Computed values

According to RPBE, Ni substitution for Cu at the (101)[010] symmetric tilt GB in CuAl₂ (θ phase) (one impurity atom per 0.92 nm²) (remark: not checked against measurements; a lower structure of the clean boundary exists) has a segregation energy from a substitutional site in bulk CuAl2 (negative if bound) (most stable site) of -0.10 eV.